Simulation summary

The reaction O-H* + V(NMe2)4 → O-V(NMe2)3* + HNMe2 (first ligand exchange) on hydroxylated monoclinic HfO2(-111) with 2.3 terminal and 2.3 bridging OH/nm² (in-plane supercell area 1.31 nm²) was studied in RPBE//r2SCAN+rVV10 (remark: r2SCAN+rVV10 missed its lab check on barriers; a lower path may exist; the path ends above the lowest product, and the step's own rise may be far lower), where its overall energy barrier including desorption (largest rise from any state to a later one) equals 1.47 eV.

Within RPBE//r2SCAN+rVV10, the reaction O-H* + O-Al(OH)2* → (O)2Al(OH)* + H2O (condensation; following O-H* + AlMe3 → O-AlMe2* + CH4 and then O-AlMe2* + H2O → O-AlMe(OH)* + CH4 and then O-AlMe(OH)* + H2O → O-Al(OH)2* + CH4; the grafted Al is bonded to one O and one OH of the surface) on hydroxylated α-Al2O3(0001) slab carrying 15.3 bridging OH groups per square nanometre (A_cell = 1.37 nm²) (remark: not checked against measurements; the path ends above the lowest product, and the step's own rise may be far lower) is found to have an overall energy barrier including desorption (largest rise from any state to a subsequent one) of 0.75 eV.